DFT (r2SCAN) predicts that RuWO5 [Amm2] has a density of states within about 0.2 eV of the Fermi level of 0.234 states/eV per atom.
hybrid DFT (HSE06) gives Hf3Fe2In [P4/mmm] a density of states within about 0.2 eV of the Fermi level of 0.416 states/eV per atom.
SOGGA predicts that Y6RuRh5(010) [Cmmm] (21.5 Å thick) (remark: doubtful: it includes the strain energy of another functional's geometry) has a surface energy of 1.56 J/m2.
r2SCAN0 predicts that neutral Sn on the Ge site (site 2 of 7) in ordered Sn0.375Ge0.4375Si0.1875 [Pm] (supercell size: 32 atoms) has a calculated widest gap near the Fermi level of 0.472 eV and a calculated gap between filled and empty levels of 0.472 eV.
hybrid DFT (HSE06) gives a (100) film of In8Se (about 11 Å thick, with Fe for the outermost In) a net moment of 0.73 μB/atom.
DFT (r2SCAN) gives Cu4Al3 [R-3] a density of states within about 0.4 eV of the Fermi level of 0.174 states/eV per atom.
MACE-MPA-0 (machine-learned potential) predicts that Sc6FeZn5 [Immm] (remark: without LO-TO splitting) has a top optical phonon of 204 cm-1.
hybrid DFT (HSE06) predicts that a thin (100)-oriented layer of LuAu3 (roughly 7 angstroms thick) (remark: doubtful) has a density of states within about 0.2 eV of the Fermi level of 0.304 states/eV per atom.
r2SCAN+D3(BJ) gives neutral Ti on the Pd site (site 1 of 4) in Mg2TiPd9 [P4/mmm] (48-site supercell, all Δμ = 0 relative to the elemental phases) (remark: doubtful) a defect formation energy of -0.73 eV.
DFT (r2SCAN) gives Ir at the Sn position in α-PbO2-type stannic oxide (substituted fraction x = 1/8) a lattice constant a of 4.680 Å, a lattice constant b of 5.722 Å, a lattice constant c of 5.264 Å, a mean distance from the doped site to its 6 nearest neighbours of 2.015 Å and a change in volume per atom of -0.980 %.
PET-OMAD-S (machine-learned potential) predicts that SrYAuSe3 [P21/m] has a bulk modulus of 46 GPa.
DFT-PBEsol predicts that the (10-11) surface of Mg4Au2In [R-3m] (4.0 Å film) has a surface energy of 0.92 J/m2.
HSE12 predicts that lanthanum yttriate(10-11) [P6/mmm] (16.2 Å thick) has a calculated smallest direct gap of 3.845 eV.
SevenNet-0 (machine-learned potential) predicts that Co at the Fe position in KFeAs [P4/nmm] (substituted fraction x = 1/8) has a substitution energy of -0.56 eV.
DFT (r2SCAN) predicts that Au4Ag4Sn(110) [I4/mmm] (18.9 Å thick) (remark: doubtful) has a density of states within about 0.2 eV of the Fermi level of 0.288 states/eV per atom.
EV93 gives a thin (100)-oriented layer of IrNi3B2 (~11 Å slab cut parallel to {111} of the cubic parent structure, with Pd occupying the outermost Ir sites) a calculated band gap of 0.00 eV.
PET-OMAD-S (machine-learned potential) gives a neutral Ag-site vacancy (site 1 of 2) in Ag2CuSiS4 [I-4] (32-site supercell, all Δμ = 0 relative to the elemental phases) a defect formation energy of 0.90 eV.
PBEsol+SOC gives Sr2Ag2NiO2Se2(100) [I4/mmm] (4.0 Å thick) a net moment of 0.17 μB/atom.
DFT (r2SCAN) gives Ti6MoCo5 [Immm] (remark: doubtful) a lowest optical phonon at the zone centre (negative if imaginary) of 149.8 cm⁻¹.
DFT (r2SCAN) gives TiWCr2N2(110) [P4mm] (4.1 Å thick) a work function of 3.98 eV.
hybrid DFT (HSE06) gives CaY2O4 [Cmcm] a calculated band gap of 4.67 eV.
DFT (LDA) predicts that B at the Li position in LiNbO3-type lithium metatantalate (substituted fraction x = 1/8) (remark: doubtful: it includes the strain energy of another functional's geometry) has a substitution energy of 3.91 eV.
HSE06@PBE gives a neutral Sn interstitial in Sn2SiGeO8 [C2] (supercell size: 24 atoms) a calculated widest gap near the Fermi level of 2.388 eV and a calculated gap between filled and empty levels of 2.388 eV.
hybrid DFT (HSE06) predicts that the (110) surface of ScHfRhCo [F-43m] (11.2 Å film) has a density of states within about 0.2 eV of the Fermi level of 0.416 states/eV per atom, a spin polarisation near the Fermi level of 12.00 % and a largest spin moment on one atom of 1.738 μB.
hybrid DFT (HSE06) predicts that Pd at the Ta position in tantalum tetratelluride [C2/c] (substituted fraction x = 1/6) has a calculated gap between filled and empty levels of 0.000 eV.
hybrid DFT (HSE06) gives Sc5PtIn4(101) [P4/mmm] (9.6 Å thick) (remark: doubtful: it includes the strain energy of another functional's geometry) a surface energy of 1.30 J/m2.
MEAM (force field) predicts that Pt2Ni3(110) [I4/mmm] (3.8 Å thick) has a surface energy of 1.91 J/m2.
GAM gives AgIn2Sn2 [I4mm] a density of states within about 0.4 eV of the Fermi level of 0.458 states/eV per atom.
DFT (LDA) predicts that Br substituting for Te (site 2 of 3) in Zn2SeTe [Cm] (1 in 9) (remark: doubtful: it includes the strain energy of another functional's geometry) has a substitution energy of 0.47 eV.
hybrid DFT (HSE06) gives Cd3O2Cl2(001) [P21/c] (8.9 Å thick) a surface energy of 0.50 J/m2.
HISS gives CaYPt4Sn2(11-20) [P-6m2] (11.3 Å thick) a work function of 4.02 eV.
DFT (r2SCAN) gives a neutral Mg-site vacancy in MgAc2O4 [I4/mmm] (supercell size: 35 atoms) a net spin moment of the cell of 2 μB and a largest spin moment on one atom of 0.306 μB.